r2SCAN+D3(BJ) predicts that HfZrSnSe<sub>6</sub> (R-3) has an a-axis length of 6.567 Å, a length of lattice vector c of 37.39 Å, a mass density of 6.151 g/cm^3 and an average nearest-neighbour interatomic distance of 2.688 Å.